Simulation summary

We ran PBEsol on the (11-20) surface of AuIn2Sn2Sb (space group R-3m) (10.8 Å film) and found that its work function is 4.19 eV. We ran HISS on Ti$_{2}$Au$_{2}$C(10$\bar{1}$1) (space group R$\bar{3}$m, rhombohedral) (10.5 Å film) and found that its work function is 3.76 eV. When the (110) surface of Al2AsSb (space group Amm2) (7.7 Å film) is calculated with PBEsol, the work function is 4.50 eV. We ran r2SCAN on Sr$_{2}$IrGa$_{2}$(0 1 0) (space group C2/m, monoclinic) (6.5 Å film) and found that its work function is 3.24 eV. We ran PBEsol on the (001) surface of rock-salt ZrN (space group Fm-3m) (15.9 Å film) and found that its work function is 2.36 eV. In experiments on ZrN (Fm-3m), the work function is 3.9 eV. We ran BEEF-vdW on the (100) surface of Sr2Ca2Bi2S (space group I4/mmm) (7.8 Å film) and found that its work function is 3.42 eV. When dinickel silicide(10$\bar{1}$0) (space group P$\bar{6}$2m, hexagonal) (22.1 Å film) is calculated with r2SCAN+rVV10, the work function is 5.06 eV. In the lab, Ni2Si (Pnma) shows a work function of 4.94 eV. We ran HISS on lanthanum diantimonide(0 1 0) (space group P2$_{1}$/c, monoclinic) (3.6 Å film) and found that its work function is 3.49 eV. When the (100) surface of Y2Pd2Cu3 (space group C2/m) (8.9 Å film) is calculated with r2SCAN, the work function is 3.30 eV. When Fe$_{2}$Rh$_{2}$Pt$_{5}$(0 0 1) (space group Fmmm, orthorhombic) (11.5 Å film) is calculated with PBEsol, the work function is 5.35 eV. We ran PBEsol on a (001) film of Hf2CoNi6 (about 12 Å thick (on the ordered crystal's own axes), with Pt for the outermost Ni) and found that its work function is 5.43 eV. When Pt$_{2}$PdNi$_{4}$(11$\bar{2}$0) (space group R3m, rhombohedral) (5.3 Å film) is calculated with r2SCAN+rVV10, the work function is 4.79 eV. When Ba$_{3}$CaMg(0 0 1) (space group Cmcm, orthorhombic) (12.5 Å film) is calculated with r2SCAN+SOC, the work function is 2.46 eV. When La$_{2}$Ni$_{2}$Au(1 0 0) (space group Cmmm, orthorhombic) (7.8 Å film) is calculated with r2SCAN, the work function is 3.17 eV. When ZrV$_{4}$Ru$_{5}$(1 1 0) (space group P4/mmm, tetragonal) (4.2 Å film) is calculated with r2SCAN+D3(BJ), the work function is 4.47 eV. When HfNb$_{2}$IrO$_{8}$(1 0 0) (space group Cmmm, orthorhombic) (10.2 Å film) is calculated with HSE06, the work function is 5.85 eV.